Calculated properties

C2H10BN (space group P21/c) by HSE06+D3 -> computed electronic band gap 7.8 eV
Ni5Si3U (space group P4/mmm) by hybrid DFT (HSE06) -> computed electronic band gap 0.0 eV